{"compound": "Sb2Te3", "system": "Te recoil, tetradymite structure, primary knock-on with 6 Sb bonds, 140 atoms at 0 K, r2SCAN+rVV10 cell, initial momentum along [0.07 -1 0.93 0.13], 47° from the nearest bonded neighbour, 1.9 Å impact parameter on the Te atom 4.0 Å ahead, recoil energy 13.1 eV, single run", "method": "r2SCAN molecular dynamics", "recoil atom displacement after 80.19 fs [angstrom]": 2.76, "recoil atom displacement after 120 fs [angstrom]": 3.23, "recoil atom displacement after 176.9 fs [angstrom]": 3.27, "recoil atom displacement after 266.9 fs [angstrom]": 3.53, "recoil atom displacement after 394.4 fs [angstrom]": 3.43, "recoil atom displacement after 589.4 fs [angstrom]": 3.92}
{"compound": "aqueous species TiO(C2H4O2)2(H2O)3²⁺", "system": "distorted octahedral, singlet, ligand bound by 2 carboxyl O, protonated at carboxyl O ×2; ligand, in any protonation state: acetate", "method": "B3LYP-D4/C-PCM with no outer waters", "shortest titanium–carboxyl oxygen bond length [angstrom]": 2.037, "longest bonded Ti–O(carboxy) distance [angstrom]": 2.054, "Ti–oxo bond length [angstrom]": 1.614, "shortest Ti–OH2 bond length [angstrom]": 2.065, "max. titanium–water bond length r(Ti–O_w) [angstrom]": 2.544}
{"compound": "WN", "space_group": "Pm-3m", "system": "Re migration by the interstitial mechanism", "method": "r2SCAN", "remark": "not checked against measurements", "3D migration barrier [eV]": 5.11, "dissolution energy of Re at the rate-limiting saddle point (reference: bulk rhenium) [eV]": 6.68, "energy of the true interstitial relative to the lowest-energy configuration, in which it occupies a host site [eV]": 0.12, "interstitial migration energy E_m along a path that never takes a substitutional site [eV]": 9.28}
{"compound": "wurtzite ZnO with Na on 8.33% of the cation sites and B on 8.33% of the cation sites", "system": "stress-free, one quasi-random Zn40Na4B4O48 cell", "method": "HSE06", "remark": "the same calculation in r2SCAN+rVV10 missed its lab check", "ε_∞ perpendicular to c": 3.48, "ε_∞,∥": 3.55}
{"compound": "wurtzite AlN", "space_group": "P6_3mc", "system": "Al-site Hf, charge -1, spin 1, about Cs symmetry, nucleus: Al with 4 N at 1.90 to 1.94 Å, 2.9 Å from the atom with the most spin, mean of 2 alike", "method": "HSE06", "remark": "the ground state is unsure; the isotropic part lacks core polarization", "isotropic component of the aluminum-27 hyperfine interaction [MHz]": 8.84, "²⁷Al anisotropic hyperfine constant b (A∥ = a + 2b) [MHz]": 5.00}
{"compound": "alpha-Al2O3", "space_group": "R-3c", "system": "Al-site Li, -1 charge state, S = 1/2, symmetry close to C1", "method": "r2SCAN on HSE06 geometries", "total spin population on the Al atoms [electrons]": -0.02, "total spin population on the Li atoms [electrons]": 0.00, "total spin population on the O atoms [electrons]": 1.02}
{"compound": "diamond (C)", "system": "Mg–S defect pair (Mg_C–S_C), charge -1, spin 1/2, about Cs symmetry, nucleus: C with 3 C at 1.47 to 1.52 Å and 1 Mg at 1.80 Å, 2.61 Å from the atom with the most spin", "method": "HSE06", "remark": "this charge is never the stable one; probably depends on the cell's size", "smallest-magnitude principal value of the ¹³C hyperfine tensor [MHz]": 22.5, "intermediate-magnitude principal value of the ¹³C hyperfine tensor [MHz]": 23.0, "largest-magnitude principal component of the carbon-13 HFC tensor [MHz]": 29.5, "core-polarization contribution to the ¹³C isotropic hyperfine coupling constant [MHz]": -1.63}
{"compound": "pristine Mo(110) slab", "system": "band of the skeletal bend at CH bonded to two C and two Mo (mixed with the skeletal bend at C bonded to two C, Mo and N; the higher in wavenumber of 2 such; one mode per cell) at the reacting site after the step aniline → NHPh* + H* (aniline dissociates at a bond to H), computational cell 1.1 nm² in area", "method": "PBEsol", "remark": "not checked against measurements; the product may have lower forms", "IR intensity per cell from the dynamic dipole normal to the surface [km/mol]": 0.7}